First-principles data

initially clean Mo(110) after adsorption of 4.8 S atoms per nm², reaction H2S(g) → S(surface) + H2(g), cell area 0.84 nm²
functional: rev-vdW-DF2//r²SCAN+rVV10
remark: r2SCAN+rVV10 missed its lab check
mean energy of reaction for building up this coverage from zero: -3.02 eV

MgO(100), initially unterminated, after 0.7 O/nm² were exchanged for 2 F each, reaction O(surface) + F2(g) → 2 F(surface) + 1/2 O2(g), cell area 1.41 nm²
functional: HSE06//r²SCAN+rVV10
remark: not checked against measurements
mean energy of reaction for building up this coverage from zero: -4.51 eV

β-Si3N4(10-10) after N → 3 F substitution at 2.3 sites/nm² on the clean surface, reaction N(surface) + 3/2 F2(g) → 3 F(surface) + 1/2 N2(g), cell area 1.32 nm²
functional: rev-vdW-DF2//r²SCAN+rVV10
remark: not checked against measurements; a rebuilt layer, which a real surface needn't reach
mean energy of reaction for building up this coverage from zero: -14.25 eV

clean p(2×2)-reconstructed Ge(100) surface with asymmetric (buckled) dimers after uptake of 6.3 Br atoms/nm², reaction 1/2 Br2(g) → Br(surface), cell area 1.28 nm²
functional: RPBE//r²SCAN+rVV10
remark: r2SCAN+rVV10 missed its lab check on metals
mean energy of reaction for building up this coverage from zero: -1.43 eV
coverage-averaged reaction energy, 4.7 nm⁻² → this coverage: -1.39 eV

initially bare NiAl(110), after adsorbing 17.3 N per nm², reaction NH3(g) → N(surface) + 3/2 H2(g), 0.92 nm² cell
functional: r²SCAN+rVV10
remark: this method missed its lab check; a rebuilt layer, which a real surface needn't reach
mean energy of reaction for building up this coverage from zero: 0.40 eV

hydroxylated wurtzite ZnO(0001), with 5.6 bridging OH per nm², after replacing 5.5 OH per nm² by Br, reaction OH(surface) + HBr(g) → Br(surface) + H2O(g), 1.08 nm² cell
functional: r²SCAN+rVV10
remark: not checked against measurements; the polar slab has an unscreened field
mean energy of reaction for building up this coverage from zero: -1.13 eV
coverage-averaged reaction energy, 3.7 nm⁻² → this coverage: -0.82 eV

AlN(10-10), with one NH2 on each top Al and one H on each top N, after adsorbing 1.1 HCl per nm², reaction HCl(g) → HCl(surface, split or whole), cell area 0.93 nm²
functional: RPBE//r²SCAN+rVV10
remark: not checked against measurements
mean energy of reaction for building up this coverage from zero: -1.10 eV

Si(111):H with one H on every top-layer Si atom, after uptake of 2.6 HF per nm², reaction HF(g) → HF(surface, split or whole), cell area 1.15 nm²
functional: RPBE//r²SCAN+rVV10
remark: r2SCAN+rVV10 missed its lab check on metals; a rebuilt layer, which a real surface needn't reach
mean energy of reaction for building up this coverage from zero: -0.76 eV
coverage-averaged reaction energy, 1.7 nm⁻² → this coverage: -1.22 eV

hydroxylated bixbyite In2O3(111), with 3.4 bridging OH per nm², after replacing 3.4 OH per nm² by Br, reaction OH(surface) + HBr(g) → Br(surface) + H2O(g), cell area 1.78 nm²
functional: RPBE//r²SCAN+rVV10
remark: not checked against measurements
mean energy of reaction for building up this coverage from zero: -0.67 eV
coverage-averaged reaction energy, 2.3 nm⁻² → this coverage: -0.25 eV

initially clean Al(111) after adsorption of 3.6 O atoms per nm², reaction H2O(g) → O(surface) + H2(g), cell area 0.83 nm²
functional: rev-vdW-DF2//r²SCAN+rVV10
remark: r2SCAN+rVV10 missed its lab check
mean energy of reaction for building up this coverage from zero: -2.16 eV

Si0.5Ge0.5(100)-2×1 with one Cl per dimer atom, post-replacement of 3.3 Cl/nm² with F, reaction Cl(surface) + 1/2 F2(g) → F(surface) + 1/2 Cl2(g), cell area 1.23 nm²
functional: rev-vdW-DF2//r²SCAN+rVV10
remark: r2SCAN+rVV10 missed its lab check on metals; one random arrangement of the alloy
mean energy of reaction for building up this coverage from zero: -1.98 eV

initially bare HfO2(-111) (monoclinic phase), 3.1 O/nm² exchanged, 2 Cl in for every O out, reaction O(surface) + 2 HCl(g) → 2 Cl(surface) + H2O(g), cell area 1.31 nm²
functional: RPBE//r²SCAN+rVV10
remark: not checked against measurements
mean energy of reaction for building up this coverage from zero: -0.77 eV
coverage-averaged reaction energy, 1.5 nm⁻² → this coverage: -0.30 eV

initially clean W(110) after adsorption of 7.1 F atoms per nm², reaction F(g) → F(surface), cell area 0.85 nm²
functional: RPBE//r²SCAN+rVV10
remark: r2SCAN+rVV10 missed its lab check
mean energy of reaction for building up this coverage from zero: -4.53 eV

Cl-covered RuAl(110) at a coverage of 16.0 Cl atoms/nm², starting from the clean surface, reaction Cl(g) → Cl(surface), cell area 1.00 nm²
functional: RPBE//r²SCAN+rVV10
remark: r2SCAN+rVV10 missed its lab check; a rebuilt layer, which a real surface needn't reach; r2SCAN+rVV10's magnetism here may be an artefact
mean energy of reaction for building up this coverage from zero: -2.60 eV

initially clean Cu(111) after adsorption of 4.6 Br atoms per nm², reaction Br(g) → Br(surface), cell area 0.66 nm²
functional: RPBE//r²SCAN+rVV10
remark: r2SCAN+rVV10 missed its lab check
mean energy of reaction for building up this coverage from zero: -2.46 eV

hydroxylated anatase TiO2(001), with 4.7 terminal OH per nm², after adsorbing 6.2 HF per nm², reaction HF(g) → HF(surface, split or whole), 1.28 nm² cell
functional: r²SCAN+rVV10
remark: not checked against measurements; a rebuilt layer, which a real surface needn't reach
mean energy of reaction for building up this coverage from zero: -1.32 eV
coverage-averaged reaction energy, 4.7 nm⁻² → this coverage: -1.33 eV

rearranged form of amorphous Al2O3 with OH, after replacing 3.6 OH per nm² by F, reaction OH(surface) + 1/2 F2(g) → F(surface) + 1/2 O2(g) + 1/2 H2(g), 1.11 nm² cell
functional: RPBE//r²SCAN+rVV10
remark: not checked against measurements; a rebuilt layer, which a real surface needn't reach; one patch of a glass that a learned potential made
mean energy of reaction for building up this coverage from zero: -0.78 eV

initially bare CoSi2(111), ending in a Si-Co-Si trilayer, after adsorbing 0.9 H per nm², reaction H(g) → H(surface), 1.10 nm² cell
functional: RPBE//r²SCAN+rVV10
remark: not checked against measurements
mean energy of reaction for building up this coverage from zero: -2.68 eV

4H-SiC(0001), with one H on each top Si atom, after adsorbing 8.1 H per nm², reaction H(g) → H(surface), cell area 0.98 nm²
functional: r²SCAN+rVV10
remark: this method missed its lab check on metals; a rebuilt layer, which a real surface needn't reach; on the hexagonally stacked one of this polytype's two terraces
mean energy of reaction for building up this coverage from zero: -2.18 eV

hydroxylated β-Ga2O3(010) surface (5.8 terminal OH nm⁻², 5.8 bridging OH nm⁻²) after substitution of Br for 0.7 OH nm⁻², reaction OH(surface) + HBr(g) → Br(surface) + H2O(g), cell area 1.37 nm²
functional: r²SCAN+rVV10
remark: not checked against measurements
mean energy of reaction for building up this coverage from zero: -0.72 eV

fluorinated rutile SnO2(110), with 4.7 terminal F and 4.7 bridging F per nm², after adsorbing 6.2 HF per nm², reaction HF(g) → HF(surface, split or whole), 1.29 nm² cell
functional: HSE06//r²SCAN+rVV10
remark: not checked against measurements; a rebuilt layer, which a real surface needn't reach; sensitive to the slab's thickness
mean energy of reaction for building up this coverage from zero: -0.42 eV
coverage-averaged reaction energy, 4.7 nm⁻² → this coverage: -0.44 eV

Cl-covered TiN(100) at a coverage of 16.8 Cl atoms/nm², starting from the clean surface, reaction Cl(g) → Cl(surface), cell area 0.71 nm²
functional: RPBE//r²SCAN+rVV10
remark: not checked against measurements; a rebuilt layer, which a real surface needn't reach; the slab may be too thin
mean energy of reaction for building up this coverage from zero: -2.56 eV

free-OH-terminated a-SiO2 with 4.1 HF/nm² adsorbed (rearranged structure), reaction HF(g) → HF(surface, split or whole), cell area 1.45 nm²
functional: HSE06//r²SCAN+rVV10
remark: not checked against measurements; a rebuilt layer, which a real surface needn't reach; its edge-sharing tetrahedra may be unusually reactive; one patch of a glass that a learned potential made
mean energy of reaction for building up this coverage from zero: -1.29 eV
coverage-averaged reaction energy, 2.8 nm⁻² → this coverage: -0.72 eV

initially clean Ru(10-10) after adsorption of 4.4 O atoms per nm², reaction O(g) → O(surface), cell area 0.92 nm²
functional: r²SCAN+rVV10
remark: this method missed its lab check; r2SCAN+rVV10's magnetism here may be an artefact
mean energy of reaction for building up this coverage from zero: -5.81 eV